- SnCuLa3S7 (P6_3): PBEsol bulk modulus 63 GPa
- Hf2SiGe3 (C2): PET-OMAD-S (machine-learned potential) bulk modulus 122 GPa
- AgCoTi6 (I4/mmm): PBEsol bulk modulus 135 GPa
- InWBa2O6 (Fm-3m): PBEsol bulk modulus 160 GPa
- Ti2SiCrC4 (P3m1): PBEsol bulk modulus 185 GPa
- InCoRuZr (F-43m): PBEsol bulk modulus 185 GPa
- AuBa2O2F (R-3m): PBEsol bulk modulus 47 GPa
- Ba2AsBr (R-3m): PBEsol+D3(BJ) bulk modulus 37 GPa
- Y3CuO6 (P-1): N12 bulk modulus 151 GPa
- ZnPb4SeTe4 (Cm): PET-MAD-S 1.6 (machine-learned potential) bulk modulus 19 GPa
- Y2CuO4 (I4/mmm), on the lattice of Ce2CuO4: r2SCAN bulk modulus 109 GPa
- TiFePd2 (I4/mmm): HSEsol bulk modulus 183 GPa
- NiIr2Mo3Si3 (P3m1): PET-OMat-S (machine-learned potential) bulk modulus 183 GPa
- MgPt2Al (P4/mmm): SevenNet-l3i5 (machine-learned potential) bulk modulus 148 GPa
- Ru3Nb2Ti3 (Cmmm): PET-OMat-S (machine-learned potential) bulk modulus 193 GPa
- TaNbCN (R-3m): PET-OMat-S (machine-learned potential) bulk modulus 293 GPa
- Mo5Ti3 (P4/mmm): EAM (force field) bulk modulus 195 GPa
- ordered PbGeS0.5Se1.5 (Cmmm): PET-OMat-S (machine-learned potential) bulk modulus 51 GPa
- TaIr3 (R-3m): MACE-MPA-0 (machine-learned potential) bulk modulus 383 GPa
- ZnHg2S2Se (C2): PBEsol bulk modulus 34 GPa
- Zn2Be2NaP3 (R-3m), R-3m chemical order, 100% hetero-pairs: PET-OMat-S+D3(BJ) (machine-learned potential) bulk modulus 65 GPa
- KGdSSe (R3m): r2SCAN bulk modulus 41 GPa
- Ni6PdCo2Fe3 (Pmm2): EAM (force field) bulk modulus 154 GPa
- Cu4AgCo3 (Cm): EAM (force field) bulk modulus 130 GPa